Computed values

| compound | functional | result |
|---|---|---|
| O/Al(1 ML)/Mo(110) (ε = -2.5%) | PET-MAD (a learned potential) | E_ads(O) at 1/4 ML -5.35 eV; differential O chemisorption energy (1/4 → 1/2 ML) -5.09 eV; adsorption energy of oxygen on increasing the coverage from 1/2 to 1 ML -6.00 eV; ν(O–surface) at 1/4 ML coverage 381 cm-1 |
| insertion of CF(OH) into the H3Si–SiH3 bond | ωB97M-V (PySCF) | insertion barrier ΔE‡ 65.29 kJ/mol; ΔE of reaction -162.21 kJ/mol; S–T gap of the attacking species 250.39 kJ/mol |